{"compound": "gas-phase ligand-exchange reaction SnCl₄ + Al(C₂H₅)₃ → Sn(C₂H₅)Cl₃ + Al(C₂H₅)₂Cl", "method": "r²SCAN-D4//ωB97X-D3(BJ)", "remark": "not checked against measurements", "ΔH_r(T = 298 K) [kJ mol⁻¹]": -119.6}
{"compound": "amorphous Ta2O5 with 4.7 OH per nm², carrying the product of Mo(CO)6 → Mo(CO)5* + CO", "system": "H2 adsorbed, 1.27 nm² cell, gas at 10 Pa", "method": "transition-state theory on ωB97M-V//r²SCAN+rVV10", "remark": "not checked against measurements; one patch of a glass that a learned potential made; the slab has a lower form", "base-10 logarithm of the equilibrium fractional coverage of the intact adsorbate at 250 °C, without reactions": -6.6}
{"compound": "gaseous Ga(NMe3)", "system": "name: (trimethylamine)gallium", "method": "ωB97M-V without VV10//ωB97X-D3(BJ)", "remark": "not checked against measurements", "static electronic polarizability (α_xx + α_yy + α_zz)/3 [Å^3]": 17.5}
{"compound": "the gas-phase reaction WCl(OH)5 → W(OH)5 + Cl", "method": "PBE0-D3(BJ)", "bond dissociation energy at 298 K (as an enthalpy) [kJ mol⁻¹]": 280.6, "reaction entropy ΔS_r (298 K, 1 bar) [J/(mol K)]": 138}
{"compound": "amorphous InGaZnO4 of low density (4.75 g/cm³)", "system": "In atom (neighbours O at 2.09, 2.10, 2.11, 2.12 and 2.15 Å; nearest metal Zn at 2.97 Å; 4.78 Å from the defect) at an O vacancy (charge +1; the missing O was bonded to 1 In and 2 Zn; nearest metals In at 1.9 Å, Zn at 2.4 Å, Zn at 2.7 Å, Ga at 3.2 Å and Ga at 3.4 Å)", "method": "HSE06 on r²SCAN geometries", "remark": "a learned potential made the glass; this form is never the stable one in HSE06", "s-like net spin within the atom's PAW radius [electrons]": 0.005, "p contribution to the atom's net spin in its projector augmented-wave (PAW) sphere [electrons]": 0.000, "d-orbital spin population in the atom's PAW sphere [electrons]": 0.000}
{"compound": "In on Si's site with added H near the interface of HfO2/SiO2 on Si0.75Ge0.25(001) strained to Si", "system": "Si₀.₇₅Ge₀.₂₅ side, 3.0 Å from interface 1, i.e. the upper (001) face of Si₀.₇₅Ge₀.₂₅ meeting SiO₂", "method": "HSE06", "remark": "one site in one model; not checked against measurements", "binding energy (positive if bound) relative to interstitial H 6.6 Å into the Si0.75Ge0.25 (Fermi level at the VBM of Si0.75Ge0.25) [eV]": 0.99, "binding energy (positive if bound) relative to interstitial H 6.6 Å into the Si0.75Ge0.25 (Fermi level at mid-gap of Si0.75Ge0.25) [eV]": 1.12, "binding energy (positive if bound) relative to interstitial H 6.6 Å into the Si0.75Ge0.25 (Fermi level at the CBM of Si0.75Ge0.25) [eV]": 0.29}
{"compound": "orthorhombic TiSi₂", "space_group": "Fddd", "system": "free-standing (001) nanofilm (thickness 1.07 nm), a < b < c, 5 atomic layers thick, ordered O adlayer on the top surface at 5.1 atoms/nm²", "method": "r2SCAN", "remark": "this method missed its lab check on elements' work functions", "average work function of the top and bottom surfaces [eV]": 3.79}
{"compound": "Al(CH₃) adsorbed on Pt(111)", "system": "A = 1.29 nm²", "method": "optB88-vdW//rev-vdW-DF2", "remark": "not checked against measurements", "E_f per adsorbate at 0.8 nm⁻² (average, referenced to Al(s), CH₄(g) and H₂(g)) [eV]": -2.12, "E_f per adsorbate at 3.1 nm⁻² (average, referenced to Al(s), CH₄(g) and H₂(g)) [eV]": -2.07, "E_f per adsorbate at 4.7 nm⁻² (average, referenced to Al(s), CH₄(g) and H₂(g)) [eV]": -2.03, "E_f per adsorbate at 6.2 nm⁻² (average, referenced to Al(s), CH₄(g) and H₂(g)) [eV]": -1.98, "E_f per adsorbate at 7.8 nm⁻² (average, referenced to Al(s), CH₄(g) and H₂(g)) [eV]": -1.82, "E_f per adsorbate at 8.6 nm⁻² (average, referenced to Al(s), CH₄(g) and H₂(g)) [eV]": -1.71}
{"compound": "4H-SiC", "system": "Cr_Si, 4H polytype, charge 0, spin 1, on the quasi-cubic site of Si, about C3v symmetry, nucleus: Cr with 4 C at 1.94 to 1.97 Å, part of the defect and with the most spin", "method": "PBEsol on HSE06 geometries", "remark": "not checked against measurements", "⁵³Cr quadrupole coupling constant [MHz]": -3.54}
{"compound": "PCl₃ on fluorinated α-Al₂O₃(0001) with 15.3 bridging F/nm²", "system": "0.73 intact molecules per nm²", "method": "HSE06-D3//r²SCAN+rVV10", "remark": "not checked against measurements", "electronic adsorption energy ΔE_ads, exothermic negative [eV]": -0.42}
{"compound": "gas-phase dissociative electron attachment e⁻ + MoCl5(OMe2) → MoCl4(OMe2)⁻ + Cl", "method": "r²SCAN-D4//ωB97X-D3(BJ)", "remark": "not checked against measurements", "thermodynamic threshold energy at 0 K [eV]": -0.38}
{"compound": "the gas-phase dissociation GeCl3(OEt)⁻ → GeCl2(OEt)⁻ + Cl", "method": "ωB97M-V//ωB97X-D3(BJ)", "remark": "not checked against measurements", "E_diss at 0 K [eV]": 1.93}